DFT results

With r²SCAN with HSE06 band edges, we obtain for V_Ba in monoclinic Ba2TiOF6 (Cc, #9) (site at 0 0.12 0, multiplicity 4, Wyckoff letter a) (remark: further charges may be stable) a spectral width of the emission at T = 300 K (e⁻ capture, initial q = -1) of 0.93 eV.
With r²SCAN, we obtain for tetragonal CuBS2(1 1 0) surface (I-42d, #122) (S-terminated, with CuB beneath, from the bulk band edges) an electron affinity (EA) of 3.36 eV.